Simulation summary

Q: What does r2SCAN give for Ba3SrIr2O9 (P-3m1, #164)?
A: The V/N is 15.8 Å^3/atom.

Task: estimate the vdW-DF-cx result for SrAuSn2 (Cmcm, #63) (-2% uniaxial strain along [100]).
Answer: average DOS within approximately ±0.2 eV of the Fermi level 0.354 states/eV per atom

Q: What does MACE-MPA-0 (machine-learned potential) give for GdNiO2 (R-3m)?
A: The softest optical mode frequency at q = 0 (negative if unstable) is 99.79 1/cm.

Task: estimate the PBEsol result for MgPd4O8 (R-3m, #166).
Answer: heat of formation -0.70 eV atom⁻¹

Task: estimate the r2SCAN+rVV10 result for rhombohedral boron nitride (at 6 GPa).
Answer: volume change -9.818 %

Q: What does HSE06 give for Li4PtO4 (I4/m) (remark: doubtful: it relaxed to a cell whose proportions differ from the given one's by over 8%; without LO-TO splitting)?
A: The top zone-centre optical mode is 710 1/cm.

Task: estimate the rVV10 result for C6N6S3 (P21/m).
Answer: crystallographic density Dx 1.728 g cm⁻³, mean NN distance 1.364 Å, unit-cell parameter a 7.690 Å, lattice constant b 6.032 Å, c-axis lattice parameter 10.46 Å and angle between the a and c axes of the conventional cell 92.03 °

Task: estimate the RPA@r2SCAN result for GaBSbAs (Pmm2, #25).
Answer: heat of formation 0.07 eV atom⁻¹

Task: estimate the PBEsol result for KSnH (P21/m, #11).
Answer: bulk modulus 16 GPa

Task: estimate the r2SCAN+D3(BJ) result for C3H5AuFN (P21/m, #11) (remark: doubtful).
Answer: electron band mass 1.67 m0

Q: What does LDA give for Tl2NbO3F (I4mm) (remark: doubtful: it relaxed to a cell whose proportions differ from the given one's by over 8%)?
A: The heat of formation is -2.32 eV atom⁻¹.

Q: What does PBEsol give for Y2HfO5 (Cmcm, #63)?
A: The hole effective mass mh* harmonically averaged over directions is 1.635 m0.